First-principles data

When a surface Si atom (bonded to 2 O and C, and to Cl of the adsorbate; 1.9 Å below the adsorbate-free surface's top heavy atom) beside reacted HfCl4 (split into Cl3Hf (on O) and Cl (on Si)) on a-SiO2 with CH3 bonded to surface Si at 4.1 groups/nm² (adsorption density 0.69 nm⁻²) is calculated with PBEsol ΔSCF on r2SCAN+rVV10 geometries (remark: its lab check passed, but had no case like this; one small patch, and a learned potential made the glass; other products may be lower), the BE(Si 2p3/2) relative to E_vac of the surface prior to adsorption (single-line experimental calibration) is 107.39 eV and the Si 2p3/2 CLS relative to the substrate component is -0.45 eV.

We ran HSE on molecular O2 trapped interstitially in an amorphous In/Ga/Zn oxide, In:Ga:Zn = 4:1:1 (at a void-edge site hosting molecular O2 (S = 1) at q = 0, neither O coordinated to a metal, EF = EC, O2 gas reference) (remark: a learned potential made the glass; not checked against measurements, and a related check on crystals missed; without dispersion; one site in one model) and found that its defect formation energy E^f[X^q] for q = 0 is 1.26 eV, its defect formation energy E^f[X^q] for q = -1 is 0.51 eV and its defect formation energy E^f[X^q] for q = -2 is -0.27 eV.

When an O atom (bonded to 3 In and 1 Ga; 3.62 Å from the defect) at an O vacancy holding one H (charge +1; as H on metal; the missing O was bonded to 1 In, 1 Ga and 2 Zn; nearest metals Ga at 2.0 Å, Zn at 2.2 Å, Zn at 2.4 Å, In at 3.0 Å and Ga at 3.1 Å) in non-crystalline InGaZnO4 is calculated with r²SCAN (remark: such values missed their lab check; a learned potential made the glass), the C_Q(¹⁷O) is -2.42 MHz and the η (EFG) is 0.81.

When tantalum (Im-3m) (held under 4 GPa hydrostatic compression) is calculated with r²SCAN, the lattice parameter a is 3.282 angstrom. When Ta (body-centered cubic, Im-3m) at ambient pressure is measured, a = 3.303 Å (293 K).